First-principles data

PtIrSi₂ (No. 26) by PBE => DOS within ~0.2 eV of E_F 0.149 states/eV per atom
spinel zinc thiochromite by r²SCAN+rVV10 => electron band mass 0.31 m_e
fluorite-type nickel disilicide, under uniaxial strain of -2% in the [111] direction by GFN1-xTB (tight binding) => lowest zone-centre optic mode frequency (negative when imaginary) 174.0 1/cm
CuMnO2 (P-1), +3% biaxial strain in the (001) plane by PBEsol => distance from manganese to the furthest atom in its first coordination sphere 1.944 Å, strain perpendicular to the (001) plane -1.657 %
Zn₃Mg₂O₅ (No. 44) by LDA => computed bandgap energy 1.40 eV; vs experiment: Zn0.6Mg0.4O (alloy, wurtzite, P63mc): optical gap = 4.35 eV (film, 298 K, approximate, excitonic absorption edge, barrier layers, optical transmittance)
SnGeSi₈C₁₀ (No. 6) by GFN1-xTB (tight binding) => hole effective mass (harmonic mean over directions) 1.026 m_e
In₃Mg₃Si₂ (No. 6) by PBE => heat of formation 0.08 eV/atom
Pb2GeSi5 (Cm), -1% uniaxial strain along [010] by PET-OMAD-S (machine-learned potential) => mean atomic volume 24.5 Å^3/atom
Al₆Au₄Rb (No. 187) by r2SCAN => heat of formation -0.37 eV/atom
Bi₂Ag₃PSe₆ (No. 164) by r2SCAN => crystallographic density D_x 7.426 g/cm³, mean nearest-neighbor separation 2.828 Å, unit-cell parameter a 4.044 Å, c-axis lattice parameter 19.68 Å, P-site bond length averaged over the 6 nearest neighbours 2.713 Å
Al₂GaB₃Sb₆ (No. 156) by PBEsol (remark: without LO-TO splitting) => ω_max(Γ) 553 1/cm
BiTaSc₂O₈ (No. 82) by r2SCAN => heat of formation -2.76 eV/atom